Crystal, System, Functional, Remark, Result
Mo(110)-supported Pd3 cluster, "lowest-energy 2D structure, lying flat", r2SCAN+rVV10, -, "minimum intra-cluster Pd-Pd bond length 2.79 Å; shortest interatomic distance to Mo in the surface 2.54 Å; net Bader charge of the cluster -1.57 e; cluster-projected net spin moment, Hirshfeld scheme 0.0 μ_B; adhesion energy of the cluster to the support, without cluster relaxation energy (positive = attractive) 12.40 eV"
a free-standing (001) film of 6 cation layers cut from tetragonal (P42/nmc) ZrO2, "indexed on a 3.6 × 3.6 × 5.2 Å cell, with 1 × (O replaced by 2 F) on each face per 26 Å² cell", r2SCAN+rVV10, "not checked against measurements; the film left that phase as it relaxed, and what it became depends on the search", mean QTAIM charge of the cations in cation plane 1 from the surface (top and bottom averaged) 2.69 e; mean QTAIM charge of the cations in cation plane 2 from the surface (top and bottom averaged) 2.68 e; mean QTAIM charge of the cations in cation plane 3 from the surface (top and bottom averaged) 2.68 e
"Si₀.₅Ge₀.₅(100)-(2×1), with one Cl on each dimer atom", "etch step (*Ge)(*Si)SiCl2 + Cl2(g) → (*Si)SiCl3 + *GeCl (Cl2 breaking the Si-Ge back bond; once the site has reacted with 1 Cl2), surface area of 1.22 nm² per cell", ωB97M-V//r2SCAN+rVV10, not checked against measurements; includes the strain of a crowded layer; one random arrangement of the alloy, binding energy of the reactant on the surface before reaction (negative if bound) -0.20 eV; reaction energy referenced to the separated reactants -2.01 eV
amorphous In-Ga-Zn oxide (In:Ga:Zn = 1:2:1), "O atom (bonded to 1 In, 1 Ga and 2 Zn; 3.14 Å from the defect) at an O vacancy holding one H (charge -1; as H on metal; the missing O was bonded to 1 In, 2 Ga and 1 Zn; nearest metals Zn at 1.8 Å, In at 2.2 Å, Ga at 2.4 Å, Ga at 3.1 Å and Zn at 3.4 Å)", r²SCAN, "such values missed their lab check; a learned potential made the glass; it may ionize in a larger cell; metals trap two of the electrons, and in HSE06 such forms are almost never as stable as charge +1", ¹⁷O quadrupolar coupling constant C_Q 2.48 MHz; quadrupolar asymmetry 0.47